According to DFT-r2SCAN, Ge₄S₂SeSn₄Te₅ (P2/m, #10) (+1.5% biaxial strain in the (001) plane) has an out-of-plane strain ε⊥ for the (001) orientation of -1.333 %.

At the DFT-PBEsol level, AlIn₆Sb₇ (R3m, #160) (+2% uniaxial strain along [0001]) shows an elastic strain energy of 2.954 meV atom⁻¹ and an applied uniaxial stress (σ > 0 for tension) of 1.405 GPa.

According to mTASK, Hg₃Se₃TeZn (Pmm2, #25) has a theoretical lowest direct band-gap energy E_dir of 0.218 eV.

At the DFT-HSE06 level, BiLu₅Te₄ (Immm, #71) shows a density of states within about 0.2 eV of the Fermi energy of 0.426 states/eV per atom.

According to r2SCAN+D3(BJ), CH4 (I-43m) (at 1 GPa) (remark: doubtful: two programs disagree under rVV10) has a V/N of 7.9 Å3/atom.

At the PET-OMat-S (machine-learned potential) level, HfN₆WZr₄ (C2/m, #12) (remark: without LO-TO splitting) shows a highest optical phonon frequency at Γ of 706 cm⁻¹.

At the PET-OMAD-S (machine-learned potential) level, La5ScP6 (C2/m) shows a Hill shear modulus of 25.25 GPa, an E_Hill of 68.11 GPa, a ν_VRH of 0.348, a longitudinal sound speed in the polycrystalline material of 4.651 km/s, a polycrystalline shear wave velocity of 2.243 km/s and a θD^el of 255.0 K.

At the DFT-r2SCAN level, IrRu₇W₂ (P3m1, #156) shows a V/N of 14.1 Å3/atom.

At the DFT-PBEsol level, CuFSSr (P4/nmm, #129) (-3.6% uniaxial strain along [001], other dimensions held) shows a median optical transition energy of 6.018 eV, an elastic strain energy of 7.846 meV atom⁻¹ and an applied uniaxial stress (σ > 0 for tension) of -4.059 GPa.

According to DFT (LDA), Ag₂Cl₆Zr (R3̄, #148) has an electron effective mass m* of 1.38 m0.

At the DFT-PBEsol level, Al₄Co₇Sn (P3̄m1, #164) shows a V/N of 12.0 Å3/atom.

At the MACE-MPA-0 (machine-learned potential) level, Cu₂Ir₂Ru₃ (R3̄m, #166) shows a bulk elastic modulus of 250 GPa.